DFT results

Formula & System & Theory & Remark & Result \\
\hline
clean (111) surface of aluminum & C atom (in C5H5Co; bonded to H, 2 C and Co; one of 5 alike) of the adsorbed product of the step Co(C5H5)(CO)* → Co(C5H5)* + CO* (earlier: CoCp(CO)2 dissociates at its bond to CO), adsorbate coverage of 0.91 per nm² & r²SCAN on r²SCAN+rVV10 geometries & the product may have lower forms & Bader effective charge of carbon in the ground state -0.13 e; C Bader charge (core-hole state, incl. hole charge) -1.25 e; screening electrons gained by the adsorbate with the core hole (Bader count, which overstates charge transfer) 0.74; peak-to-peak variation of the initial-state carbon 1s shift among like atoms 0.15 eV \\
Si$_{0.5}$Ge$_{0.5}$(100) surface with OH bound to the Si atom and H to the Ge atom of each dimer, on alternating sides of the row & C atom (in C2H5Zn; bonded to 3 H and C) of reacted ZnEt2 (split into C2H5Zn (on Ge and O) and C2H5 (on Si)), adsorbate coverage of 0.82 per nm² & r²SCAN on r²SCAN+rVV10 geometries & one random arrangement of the alloy; other products may be lower & Bader effective charge of carbon in the ground state 0.02 e; C Bader charge (core-hole state, incl. hole charge) -1.10 e; screening electrons gained by the adsorbate with the core hole (Bader count, which overstates charge transfer) 0.24 \\
amorphous InGaZnO$_4$ with a surface OH density of 6.9 nm⁻² & C atom (in C4H13N2OTi; bonded to 3 H and N; one of 4 alike) of the adsorbed product of the step O-Ti(NMe2)3* + H2O → O-Ti(NMe2)2(OH)* + HNMe2 (earlier: Ti(NMe2)4 binds at O-H and loses NMe2 as HNMe2), adsorbate coverage of 0.86 per nm² & r²SCAN on r²SCAN+rVV10 geometries & one small patch, and a learned potential made the glass; the surface is metastable, as it has a lower form; the product may have lower forms & Bader effective charge of carbon in the ground state 0.36 e; C Bader charge (core-hole state, incl. hole charge) -0.74 e; screening electrons gained by the adsorbate with the core hole (Bader count, which overstates charge transfer) 0.20; peak-to-peak variation of the initial-state carbon 1s shift among like atoms 0.22 eV \\
clean (111) surface of iridium & C atom (bonded to H and 2 C, and to Ir of the surface) of intact adsorbed (1,5-cyclooctadiene)(ethylcyclopentadienyl)iridium, adsorbate coverage of 0.63 per nm² & r²SCAN on r²SCAN+rVV10 geometries & partly dissociated, with a bond stretched by over 18% & Bader effective charge of carbon in the ground state -0.08 e; C Bader charge (core-hole state, incl. hole charge) -1.03 e; screening electrons gained by the adsorbate with the core hole (Bader count, which overstates charge transfer) 0.86 \\
non-crystalline HfO$_2$ confined between the (001) faces of two Ti$_3$AlC electrodes & C atom (bonded to 6 Ti at 2.08 to 2.13 Å; 3.0 Å from the defect's centre; 2.0 Å into the electrode from the electrode's outer plane) at interstitial O (4.0 Å into the electrode from the electrode's outer plane) in a stack & DFT (r2SCAN) & one small model of the interface; the stack's own moments are left out & Bader atomic charge Q$_B$(C) in the electronic ground state -2.28 e \\
clean (111) surface of rhodium & C atom (in C5H7CuO2; bonded to O and 2 C; one of 2 alike) of the adsorbed product of the step Cu(acac)2 → Cu(acac)* + acac*, adsorbate coverage of 1.01 per nm² & r²SCAN on r²SCAN+rVV10 geometries & the product may have lower forms & Bader effective charge of carbon in the ground state 0.87 e; C Bader charge (core-hole state, incl. hole charge) -0.31 e; screening electrons gained by the adsorbate with the core hole (Bader count, which overstates charge transfer) 0.91; peak-to-peak variation of the initial-state carbon 1s shift among like atoms 0.09 eV \\
hydroxylated hexagonal La2O3(0001), with 10.0 OH per nm² & C atom (in C7H12NOZr; bonded to H, 2 C and Zr; one of 5 alike) of the adsorbed product of the step O-Zr(C5H5)(NMe2)2* + H2O → O-Zr(C5H5)(NMe2)(OH)* + HNMe2 (earlier: ZrCp(NMe2)3 binds at O-H and loses NMe2 as HNMe2), coverage 0.83 per nm² & r²SCAN on r²SCAN+rVV10 geometries & one of several forms of this termination; the surface is metastable, as it has a lower form; the product may have lower forms; a little less sure, as it converged slowly & C Bader charge (core-hole state, incl. hole charge) -1.27 e; screening electrons gained by the adsorbate with the core hole (Bader count, which overstates charge transfer) 0.19 \\
hydroxylated (-111) surface of monoclinic ZrO$_2$ with 4.5 bridging OH groups per nm² & C atom (bonded to H and 2 C; one of 3 alike) of intact adsorbed ZrCp(NMe2)3, adsorbate coverage of 0.75 per nm² & r²SCAN on r²SCAN+rVV10 geometries & partly dissociated, with a bond stretched by over 18%; a bond of the surface opens & Bader effective charge of carbon in the ground state -0.11 e; C Bader charge (core-hole state, incl. hole charge) -1.26 e; screening electrons gained by the adsorbate with the core hole (Bader count, which overstates charge transfer) 0.14; peak-to-peak variation of the initial-state carbon 1s shift among like atoms 0.12 eV \\
one carbon atom introduced into the amorphous Ti$_{35}$Si$_{22}$N$_{43}$ structure & in one cell, at the highest saddle of the easiest endless path, with nearby atoms Si 1.87, Ti 1.97, Ti 1.98 Å away & DFT (r2SCAN) & a learned potential made the glass & Bader charge Q$_B$ of carbon -1.99 e; estimated carbon partial volume v_C 4.9 Å³; cell magnetic moment with C minus without C 0.64 μ_B; largest displacement magnitude among host atoms (on N) 1.33 angstrom \\
Ru(0001) slab with an ordered (2×2) overlayer of O adatoms in threefold hcp positions (¼ monolayer) & C atom (in C8H20N2Si; bonded to 3 H and C; C-C 1.52 Å) of reacted SiH2(NHtBu)2 (split into C8H20N2Si (on O and Ru) and 2 × H (on Ru)), adsorbate coverage of 0.57 per nm² & r²SCAN on r²SCAN+rVV10 geometries & other products may be lower & Bader effective charge of carbon in the ground state -0.01 e; C Bader charge (core-hole state, incl. hole charge) -1.10 e; screening electrons gained by the adsorbate with the core hole (Bader count, which overstates charge transfer) 0.43 \\
clean C54-TiSi$_2$(001) & C atom (bonded to 2 H, N and C; one of 4 alike) of intact adsorbed Hf(NEtMe)4, adsorbate coverage of 0.64 per nm² & r²SCAN on r²SCAN+rVV10 geometries & the thin slab distorts; the surface is metastable, as it has a lower form; the hole is probably overscreened in this small cell; a charge-transfer final state, so the main line may lie higher & C Bader charge (core-hole state, incl. hole charge) -0.71 e; screening electrons gained by the adsorbate with the core hole (Bader count, which overstates charge transfer) 0.58 \\
amorphous Al$_2$O$_3$ with a surface OH density of 7.2 nm⁻² & C atom (in a molecule with no bond to the surface; bonded to O and Ru; one of 3 alike) of intact adsorbed tricarbonyl(1,3-cyclohexadiene)ruthenium, adsorbate coverage of 0.90 per nm² & r²SCAN on r²SCAN+rVV10 geometries & one small patch, and a learned potential made the glass; the surface is metastable, as it has a lower form & Bader effective charge of carbon in the ground state 1.00 e; C Bader charge (core-hole state, incl. hole charge) 0.44 e; screening electrons gained by the adsorbate with the core hole (Bader count, which overstates charge transfer) 0.07; peak-to-peak variation of the initial-state carbon 1s shift among like atoms 0.29 eV \\
one carbon atom introduced into the amorphous W$_2$C structure & single cell, most stable site, W neighbors at 2.07, 2.14, 2.14, 2.15, 2.20, 2.21 Å & DFT (r2SCAN) & a learned potential made the glass & Bader charge Q$_B$ of carbon -1.62 e; estimated carbon partial volume v_C 4.6 Å³; largest displacement magnitude among host atoms (on C) 0.14 angstrom \\
bare anatase TiO2(101) & C atom (bonded to 2 F and C; one of 2 alike) of intact adsorbed hexafluorobutadiene, coverage 0.86 per nm² & r²SCAN on r²SCAN+rVV10 geometries & at best metastable, as a reacted form is lower; less sure, as electrons probably drifted into a level that the hole pulls down & C Bader charge (core-hole state, incl. hole charge) 0.34 e; screening electrons gained by the adsorbate with the core hole (Bader count, which overstates charge transfer) 0.11 \\
bare 4H-SiC(11-20) & C atom (in C2H5Zn; bonded to 3 H and C) of reacted ZnEt2 (split into C2H5Zn (on C and Si) and C2H5 (on Si)), coverage 0.93 per nm² & r²SCAN on r²SCAN+rVV10 geometries & other products may be lower & Bader effective charge of carbon in the ground state -0.07 e; C Bader charge (core-hole state, incl. hole charge) -1.11 e; screening electrons gained by the adsorbate with the core hole (Bader count, which overstates charge transfer) 0.26 \\
bare W(110) & C atom (bonded to 2 H and 2 C; C-C 1.52 Å) of intact adsorbed BuSH, coverage 0.88 per nm² & r²SCAN on r²SCAN+rVV10 geometries & at best metastable, as a reacted form is lower & Bader effective charge of carbon in the ground state 0.07 e \\
hydroxylated monoclinic HfO2(-111), with 2.3 terminal OH and 2.3 bridging OH per nm² & C atom (in C9H16HfN2; bonded to 3 H and N; one of 3 alike) of the adsorbed product of the step O-Hf(C5H5)(NMe2)2* + O → O-Hf(C5H5)(NMe2)(NMeCH2)* + OH (earlier: HfCp(NMe2)3 binds at O-H and loses NMe2 as HNMe2), coverage 0.76 per nm² & r²SCAN on r²SCAN+rVV10 geometries & the product may have lower forms & Bader effective charge of carbon in the ground state 0.29 e; C Bader charge (core-hole state, incl. hole charge) -0.79 e; screening electrons gained by the adsorbate with the core hole (Bader count, which overstates charge transfer) 0.15; peak-to-peak variation of the initial-state carbon 1s shift among like atoms 0.11 eV \\
pristine TiN (100) facet & C atom (in C4H10Ga; bonded to 3 H and C; one of 2 alike) of the adsorbed product of the step GaEt3 → GaEt2* + Et*, adsorbate coverage of 0.86 per nm² & r²SCAN on r²SCAN+rVV10 geometries & the product may have lower forms & Bader effective charge of carbon in the ground state 0.01 e; peak-to-peak variation of the initial-state carbon 1s shift among like atoms 0.08 eV \\
hydroxylated (010) face of beta-Ga$_2$O$_3$ bearing 5.8 terminal and 5.8 bridging OH groups per square nanometer & C atom (in C2H6Al; bonded to 3 H and Al; C-Al 1.99 Å) of the adsorbed product of the step O-H* + AlMe3 → O-AlMe2* + CH4, adsorbate coverage of 0.73 per nm² & r²SCAN on r²SCAN+rVV10 geometries & the product may have lower forms & Bader effective charge of carbon in the ground state -0.62 e; C Bader charge (core-hole state, incl. hole charge) -1.31 e; screening electrons gained by the adsorbate with the core hole (Bader count, which overstates charge transfer) 0.13 \\
β-Si$_3$N$_4$ (0001) facet functionalized with NH$_2$ at 6.0/nm² and NH at 6.0/nm² & C atom (in a molecule with no bond to the surface; bonded to 2 H and 2 C) of intact adsorbed Si(nPr)(OMe)3, adsorbate coverage of 0.67 per nm² & r²SCAN on r²SCAN+rVV10 geometries & - & Bader effective charge of carbon in the ground state 0.06 e; C Bader charge (core-hole state, incl. hole charge) -1.07 e; screening electrons gained by the adsorbate with the core hole (Bader count, which overstates charge transfer) 0.05 \\
clean Ge(100)-p(2×2) surface with asymmetric dimers & C atom (in C2H5; bonded to 2 H and C, and to Ge of the surface) of reacted AlEt3 (split into C4H10Al (on Ge) and C2H5 (on Ge)), adsorbate coverage of 0.78 per nm² & r²SCAN on r²SCAN+rVV10 geometries & other products may be lower & Bader effective charge of carbon in the ground state -0.35 e; C Bader charge (core-hole state, incl. hole charge) -1.18 e; screening electrons gained by the adsorbate with the core hole (Bader count, which overstates charge transfer) 0.45 \\
clean (111) surface of copper & C atom (bonded to O and Ni) of intact adsorbed Ni(CO)4, adsorbate coverage of 1.14 per nm² & r²SCAN on r²SCAN+rVV10 geometries & - & Bader effective charge of carbon in the ground state 1.07 e; C Bader charge (core-hole state, incl. hole charge) 0.37 e; screening electrons gained by the adsorbate with the core hole (Bader count, which overstates charge transfer) 1.01 \\
fluorinated wurtzite ZnO(10-10) with 11.9 F per nm² & C atom (bonded to 3 H and N; one of 2 alike) of intact adsorbed SiMe3(NMe2), adsorbate coverage of 0.75 per nm² & r²SCAN on r²SCAN+rVV10 geometries & the surface is metastable, as it has a lower form; a bond of the surface opens & Bader effective charge of carbon in the ground state 0.23 e; C Bader charge (core-hole state, incl. hole charge) -0.82 e; screening electrons gained by the adsorbate with the core hole (Bader count, which overstates charge transfer) 0.11; peak-to-peak variation of the initial-state carbon 1s shift among like atoms 0.19 eV \\